HSE06 on r2SCAN+rVV10 geometries run on a free-standing (001) film of 2 cation layers cut from polar orthorhombic (Pca21) HfO2, polar axis c, with 1 × (F⁻ added on the positive face and O replaced by F on the negative face) per 26 Å² cell, faces named by its polarization as cut (remark: not checked against measurements) finished: parent bulk phase energy with the monoclinic (P21/c) bulk set to zero = 72.4 meV per cation
r2SCAN+rVV10 run on a 3-atom Mo cluster on monolayer WSe2, lowest form found, unreacted with the surface (remark: this method missed its lab check; rests on an intact structure that is metastable against reacting with the surface) finished: ΔE for detaching one adatom to infinite separation on the surface = 2.14 eV
HSE06 run on wurtzite GaN with Ca on 25% of the cation sites and Si on 25% of the cation sites, stress-free, one quasi-random Ga24Ca12Si12N48 cell (remark: not checked against measurements) finished: cell length a = 3.285 Å, cell length c = 5.180 Å
r2SCAN run on the Σ83 (735)[11-2] symmetric tilt grain boundary in bcc Mo (remark: this method missed its lab check) finished: grain boundary formation energy = 2.1 J/m², interfacial excess volume per unit area = 0.24 Å
B3LYP-D4/C-PCM with 12 explicit outer waters run on aqueous-phase [Mg(C5H7O2)(H2O)4]+, octahedral, singlet, ligand bound by 2 carbonyl O; ligand, in any protonation state: acetylacetonate finished: mean bond length from Mg to the ligand's carbonyl O = 2.057 Å, average magnesium–water bond length = 2.107 Å, number of H-bonds donated by the solute to the outer waters = 8, n_HB accepted from outer-shell waters = 5
r2SCAN on HSE06 geometries run on HfZrO4 [Pc], Al on Hf's site, polar orthorhombic phase, Hf and Zr in alternate (001) planes, charge +1, spin 1, about C1 symmetry, nucleus: Al with 5 O at 1.84 to 1.94 Å, part of the defect, 1.94 Å from the atom with the most spin (remark: a lower, rearranged state exists) finished: quadrupole coupling constant C_Q(²⁷Al) = 4.53 MHz, N↑ − N↓ in the atom's Voronoi cell = -0.011 electrons
PBEsol run on (2×1) reconstruction of clean Si(001), band of the symmetric Si-H stretch of SiH2 bonded to Si (one mode per cell) at the reacting site after the step Si2H6(g) → Si2H5* + H* (at the two atoms of one dimer (bare Si and bare Ge)), 2.4 nm² cell (remark: not checked against measurements; the product may have lower forms; rough, from few k-points) finished: in-plane IR intensity per cell (x + y) = 9.0 km/mol
r2SCAN run on Cl at the Σ11 (113)[1-10] symmetric tilt grain boundary in fcc Rh, 1.19 solute atoms per nm² (remark: this method missed its lab check) finished: strongest-binding-site segregation energy, relative to the most stable site in bulk Rh (negative if bound) = -0.82 eV
HSE06-D3(BJ)//r2SCAN+rVV10 run on OH-terminated amorphous SiO2 (4.1 OH nm⁻²), bis(cyclopentadienyl)ruthenium adsorbed on a full inhibitor layer of bis(dimethylamino)dimethylsilane (bound by SiMe2(NMe2)2 + H* → SiC4H12N* + C2H7N; 2.1 per nm²), 1.45 nm² cell (remark: not checked against measurements; one patch of a glass that a learned potential made; the slab has a lower form) finished: energy of molecular adsorption, with negative values meaning bound = -0.77 eV
ωB97M-V/C-PCM//B3LYP-D4 run on Si–C scission (cluster: SiF3-CH3, model for: low-k OSG, etchant: aq. HF2⁻), 4 further explicit waters, etchant at 1 mol/L, associative path (remark: this method missed its lab check; the change with temperature is unreliable) finished: log10 of the Eyring rate constant per bond (s⁻¹) at 80 °C and 1 M etchant = -5.5
TASK on r2SCAN geometries run on monoclinic β-Ga2O3 (C2/m) with 4.17% of the Ga atoms replaced by Ce (1.6×10²¹ cm⁻³), periodic array of neutral dopants, site beside 6 O, at the undoped r2SCAN lattice, site symmetry m, no spin-orbit coupling (remark: not checked against measurements; dopant states pin the Fermi level, so the carrier count is an estimate) finished: dopant scattering strength for electrons 1.21 eV from the band edge at scattering vector 0.67 Å⁻¹, as rms matrix element times cell volume = 41 eV Å³
PBEsol ΔSCF on r2SCAN+rVV10 geometries run on gaseous (tert-butylimido)tris(ethylmethylamido)tantalum (Ta(NtBu)(NEtMe)3), C atom (bonded to 3 H and N; one of 3 alike), isolated molecule (remark: its lab check passed, but lacked some of these elements) finished: C 1s ionization potential (IP, relative to vacuum, aligned to one experimental line) = 290.83 eV, C 1s binding energy shift relative to C bonded to 4 H in gas-phase CH4 = -0.01 eV